Calculated properties

TaPd3 [Pmmn] by HISS → calculated band gap 0.00 eV
MnIr3 [Pm-3m] by PBEsol+DMFT → calculated band gap 0.00 eV